Task: estimate the PBEsol+U result for CdMn2ZrO6 [R3].
Answer: net spin moment 0.80 μB per atom

Q: What does r²SCAN give for KLuPo2 [P63/mmc]?
A: The static dielectric constant ε_0 is 13.2.